Formula	Symmetry	Theory	Result
orthorhombic GdTaON2	Pna2_1	r²SCAN with the gap of HSE06, with independent particles	film extinction coefficient at 193 nm 1.48; film refractive index at 193 nm 2.44
Gd8Sc8W7TeO48	P1	r²SCAN with the gap of HSE06, with independent particles	film extinction coefficient at 193 nm 1.09; film refractive index at 193 nm 2.15
monoclinic Ba2GaO2N	C2/c	r²SCAN with the gap of HSE06, with independent particles	film extinction coefficient at 193 nm 0.89; film refractive index at 193 nm 2.41
tetragonal Si7Se12S2	I-42d	r²SCAN with the gap of HSE06, with independent particles	film extinction coefficient at 193 nm 1.13; film refractive index at 193 nm 2.69
triclinic Mg8TiSn7N16 (magnesium titanium tin nitride)	P1	r²SCAN with the gap of HSE06, with independent particles	film extinction coefficient at 193 nm 1.22; film refractive index at 193 nm 2.35
orthorhombic CdZnTeI2	Imm2	r²SCAN with the gap of HSE06, with independent particles	film extinction coefficient at 193 nm 1.54; film refractive index at 193 nm 2.32
monoclinic MgRhBi intermetallic	P2_1/c	r²SCAN+rVV10, with independent particles	film extinction coefficient at 193 nm 2.13; film refractive index at 193 nm 1.28; thickness giving an optical density (OD) of 3 at a wavelength of 193 nm 52 nm
rhombohedral SrZnOS (strontium zinc oxysulfide)	R3m	r²SCAN with the gap of HSE06, with independent particles	film extinction coefficient at 193 nm 0.96; film refractive index at 193 nm 2.59